First-principles data

DFT-PBEsol predicts that Ir2GaSb (space group P-6m2, No. 187) has a heat of formation of -0.22 eV per atom.

rSCAN gives CuMg4As3 (space group P-6m2, No. 187) (remark: doubtful: it includes the strain energy of another functional's geometry) a heat of formation of -0.34 eV per atom.

DFT-PBEsol predicts that Co3PdGeSi3 (space group Pm, No. 6) has a heat of formation of -0.54 eV per atom.

DFT-PBE predicts that Pb2HfTiO6 (space group P4/mmm, No. 123) has a heat of formation of -2.42 eV per atom.

DFT-r2SCAN gives Suzuki-type Li6MgCl8 (space group Fm-3m) (remark: doubtful: it includes the strain energy of another functional's geometry) a heat of formation of -2.10 eV per atom.

DFT-r2SCAN predicts that In4AlP5 (space group I-4) (remark: doubtful: it includes the strain energy of another functional's geometry) has a heat of formation of -0.46 eV per atom.

DFT-PBE predicts that ScTiGa2O6 (space group R3) (remark: doubtful: it includes the strain energy of another functional's geometry) has a heat of formation of -2.43 eV per atom.

DFT-PBEsol predicts that Na2HfMoO6 (space group R3, No. 146) has a heat of formation of -2.52 eV per atom.

PET-OMat-S (machine-learned potential) predicts that AuCuIn2 (space group P-3m1, No. 164) has a heat of formation of -0.12 eV per atom.

optB88-vdW gives Hg6ZnSeTe6 (space group R3m, No. 160) a heat of formation of -0.21 eV per atom.

SCAN predicts that Sn3C2Ge (space group P3m1, No. 156) (remark: doubtful: it includes the strain energy of another functional's geometry) has a heat of formation of 0.78 eV per atom.

PBE+D3(BJ) gives AsGaSe2Te (space group R3m, No. 160) a heat of formation of -0.17 eV per atom.